Simulation summary

Q: What does PBEsol give for ordered CuIn0.5Al0.5O2 (C2/m, monoclinic)?
A: The calculated energy band gap is 0.91 eV.